Calculated properties

ωB97X-D3(BJ) predicts that the post-reaction complex of the ligand exchange SiBr$_3$CH$_3$ + Al(CH$_3$)$_3$ → SiBr$_2$(CH$_3$)$_2$ + Al(CH$_3$)$_2$Br in the gas phase (singlet state) has an entropy relative to the separated reactants at 298 K and 1 bar of -166.6 J/(mol K), a Br–Al distance for the extra bond between the two reactants of 2.66 Å, a MBO of the extra Br–Al bond between the two reactants of 0.36 and a net charge of the first reactant fragment from Hirshfeld population analysis of 0.01 e.
ωB97X-D3(BJ) predicts that the encounter complex for gas-phase conversion of SiHCl(CH$_3$)$_2$ and Al(CH$_3$)$_3$ into SiH(CH$_3$)$_3$ and Al(CH$_3$)$_2$Cl by ligand exchange (singlet state) has an entropy relative to the separated reactants at 298 K and 1 bar of -160.8 J/(mol K) and a net charge of the first reactant fragment from Hirshfeld population analysis of 0.24 e.
ωB97X-D3(BJ) gives the product complex of the gas-phase ligand exchange Rh(acac)(cod) + AlI3 → Rh(cod)I + Al(acac)I2 (singlet; acac: acetylacetonate, cod: 1,5-cyclooctadiene) an entropy relative to the separated reactants at 298 K and 1 bar of -196.5 J/(mol K), a Rh–Al distance for the extra bond between the two reactants of 2.52 Å, a MBO of the extra Rh–Al bond between the two reactants of 0.46, a Rh–I distance for the extra bond between the two reactants of 2.61 Å, a MBO of the extra Rh–I bond between the two reactants of 0.80 and a net charge of the first reactant fragment from Hirshfeld population analysis of 0.25 e.
ωB97X-D3(BJ) predicts that an intermediate of the gas-phase ligand exchange Co(Me-amd)2 + SiH2Cl2 → Co(Me-amd)Cl + SiH2ClN(C(CH3)(NCH3))(CH3) (quartet, with both the old and the new bonds; Me-amd: N,N'-dimethylacetamidinate) has an entropy relative to the separated reactants at 298 K and 1 bar of -199.0 J/(mol K), a Co–Si distance for the extra bond between the two reactants of 2.62 Å, a MBO of the extra Co–Si bond between the two reactants of 0.21, a Co–H distance for the extra bond between the two reactants of 1.87 Å, a MBO of the extra Co–H bond between the two reactants of 0.24 and a net charge of the first reactant fragment from Hirshfeld population analysis of 0.20 e.